DFT results

PBE0-D3(BJ)//ωB97X-D3(BJ) gives the gas-phase oxidative addition Pt(CH3)2(cod) + HF → PtH(CH3)2(cod)F (cod: 1,5-cyclooctadiene) (remark: the same calculation in ωB97M-V missed its lab check on transition metals' reaction enthalpies; the path may end in a higher isomer of the product) a ΔH of reaction at 298 K of 58.4 kJ mol⁻¹.
r2SCAN-D4//ωB97X-D3(BJ) predicts that the gas-phase abstraction Rh(EtCp)(CO)2 + F → Rh(cyclo[C(CH2CH2)CHCHCHCH])(CO)2 + HF (remark: the same calculation in ωB97M-V missed its lab check on transition metals' reaction enthalpies) has a ΔH of reaction at 298 K of -152.8 kJ mol⁻¹.
PW6B95-D3(BJ)//ωB97X-D3(BJ) gives the vapor-phase abstraction reaction of SiHCl3 with bromine atoms producing SiCl3 and HBr a ΔH of reaction at 298 K of 14.4 kJ mol⁻¹.
PW6B95-D3(BJ)//ωB97X-D3(BJ) gives the homogeneous gas-phase protolytic reaction between Ga(C2H5)2(OH) and H2O producing Ga(C2H5)(OH)2 and C2H6 a ΔH of reaction at 298 K of -85.1 kJ mol⁻¹.